- Ag₂PtMg₃ in P3̄m1, No. 164: RPBE *OH adsorption energy ΔE from RPBE -0.98 eV